With HSE06 on r2SCAN geometries, we obtain for an In atom (neighbours O at 2.11, 2.19, 2.21 and 2.38 Å; H at 2.10 Å; nearest metal Ga at 3.03 Å; 1.94 Å from the defect) with the most spin in its sphere at an O vacancy holding one H (charge 0; as H on metal; the missing O was bonded to 2 In and 1 Ga; nearest metals In at 1.9 Å, Ga at 2.0 Å, In at 2.2 Å, Zn at 3.9 Å and Zn at 3.9 Å) in low-density a-InGaZnO$_4$ model with ρ = 5.53 g·cm⁻³ (remark: not checked against measurements; a learned potential made the glass; this method's Ga and In couplings were 30 to 70% too small in two measured radicals; the isotropic part lacks core polarization; this form is never the stable one in HSE06) an isotropic part of the ¹¹⁵In hyperfine tensor of 2587 MHz, a ¹¹⁵In hyperfine coupling tensor principal component (smallest in magnitude) of 2519 MHz, an A$_{mid}$(¹¹⁵In) (hyperfine principal value of intermediate magnitude) of 2524 MHz and a largest-magnitude principal value of the ¹¹⁵In hyperfine tensor of 2719 MHz.